Calculated properties

According to HSE, B on C's site next to Ge on Si's site in 4H-SiC (space group P63mc) (4H polytype, charge 0, spin 1/2, on the hexagonal site of Si and the quasi-cubic site of C, about C1 symmetry, nucleus: Si with 3 C at 1.87 to 1.90 Å and 1 B at 1.98 Å, 1.98 Å from the atom with the most spin) (remark: the isotropic part lacks core polarization) has a ²⁹Si HFC A$_{xx}$ (principal value of smallest magnitude) of -0.76 MHz, a ²⁹Si A-tensor principal component of second-largest magnitude of -2.70 MHz and a ²⁹Si principal hyperfine coupling constant of largest magnitude of -60.1 MHz.